At the DFT (PBEsol) level, the delafossite copper indium oxide (10-10) surface (space group R-3m) (3.8 Å film) shows a surface energy of 1.2 J/m².
According to optB88-vdW, the (110) surface of Ca3BN3 (space group P4/mmm) (12.6 Å film) (remark: doubtful: it includes the strain energy of another functional's geometry) has a surface energy of 0.9 J/m².
At the WC level, Zn3Cd2HgS6 (space group Pm) (remark: doubtful: it includes the strain energy of another functional's geometry) shows an energy of mixing from Cd5HgS6 and Zn5HgS6 in the Pm structure of 6.619 meV/atom.
According to PET-OMAD-S (machine-learned potential), the gallium vanadium carbide GaVC₂ (space group P6₃mc) has an elastic constant C44 of 53.01 GPa, a Poisson's ratio (Hill average) of 0.345, a longitudinal speed of sound in a polycrystal of 6.844 km/s, a transverse speed of sound in a polycrystal of 3.327 km/s and an elastic Debye temperature of 489.2 K.
According to HSE06@PBE, the tantalum(V) oxide (0 1 0) surface (space group Cmmm) (6.6 Å film) has a calculated band gap of 3.8 eV. Experiment gives bulk Ta2O5 (phase not stated) a band gap of 3.9 eV.
According to DFT (PBE), the (110) surface of HfTa2Mo2C5 (space group C2/m) (11.9 Å film) has a surface energy of 2.8 J/m².
According to SevenNet-l3i5+D3(BJ) (machine-learned potential), a two-dimensional (2D) nanosheet of WSSe (space group Cm) (1 layer) has a cleavage energy of 0.5 J/m².
According to DFT (PBEsol), In replacing Si (site 2 of 2) in ordered Sn<sub>0.25</sub>Si<sub>0.25</sub>Ge<sub>0.5</sub> (space group R3m) (1 in 8) has a density of states within about 0.4 eV of the Fermi level of 0.121 states/eV per atom.
At the PBE+D3(BJ) level, HfSn<sub>2</sub>Se<sub>6</sub> (space group C2/m) shows a lattice constant a of 13.98 Å, a lattice constant b of 3.797 Å and a lattice constant c of 8.848 Å.
According to DFT (PBEsol), the Ga<sub>3</sub>PAs<sub>2</sub> (0 1 0) surface (space group Imm2) (5.9 Å film) has a surface energy of 0.8 J/m².
According to PBEsol+D3(BJ), a two-dimensional (2D) nanosheet of 4H-tin(IV) sulfide (2 layers) has an electron affinity of 5.4 eV. Experiment gives SnS2 (P-3m1) an electron affinity of 4.16 eV (single crystal, 300 K, slight surface contamination, possible band bending, XPS and IPES).
According to PET-OMat-S (machine-learned potential), a neutral Au vacancy in Au (space group Fm-3m) (27-atom cell, from the pure elements) has a formation energy of 0.2 eV. As measured, Au (fcc, Fm-3m) has a vacancy formation energy of 0.94 eV (monovacancy, quenching).
According to DFT (PBE), NaLi3C2O6 (space group C2/m) has an electron effective mass of 0.77 electron masses.
At the PW91 level, Co2RuAl3 (space group P-3m1) shows a density of states within about 0.4 eV of the Fermi level of 0.344 states/eV per atom.
At the DFT (PBEsol) level, the NiFe (11-20) surface (space group R-3m) (7.4 Å film) shows a surface energy of 2.6 J/m².
According to DFT (PBE), P replacing Ge in Si<sub>4</sub>Ge<sub>3</sub>C (space group P-43m) (1 in 12) has a lattice constant a of 5.268 Å, a mean distance from the doped site to its 4 nearest neighbours of 2.333 Å and a change in volume per atom of -0.901 %.
At the HSE06@PBE level, the ordered Sn<sub>0.5</sub>Ge<sub>0.5</sub>S<sub>0.5</sub>Se<sub>0.5</sub> (11-20) surface (space group R3m) (4.0 Å film) shows a calculated band gap of 1.7 eV.
According to DFT (PBE), CsKSe3 (space group Cmc21) has a mean distance from K to its 8 nearest neighbours of 3.606 Å.
According to optB88-vdW, a neutral interstitial Cu atom in Cd<sub>3</sub>SeTe<sub>2</sub> (space group C2) (24-atom cell) has a density of states within about 0.4 eV of the Fermi level of 0.166 states/eV per atom.
According to WC, ordered Ta<sub>0.5</sub>Nb<sub>0.5</sub>C (space group P-6m2) has a calculated band gap of 0.0 eV.
According to DFT-LDA, Ge replacing Al (site 1 of 2) in scandium trialuminide (space group P4/mmm) (under -1.5% of biaxial strain in the (001) plane, 16.7% Ge) has a density of states within about 0.4 eV of the Fermi level of 0.407 states/eV per atom.
According to DFT (PBEsol), the GaAl<sub>2</sub>P<sub>3</sub> (0 1 0) surface (space group Imm2) (11.6 Å film) has an electron affinity of 4.4 eV.
According to DFT-LDA, Zr2Fe (space group I4/mcm) has a density of states within about 0.2 eV of the Fermi level of 1.003 states/eV per atom.
According to DFT-LDA, a neutral Sn-on-S antisite defect in Sn<sub>3</sub>S<sub>2</sub>Se (space group P-3m1) (24-atom cell, from the pure elements) (remark: doubtful) has a formation energy of 2.1 eV.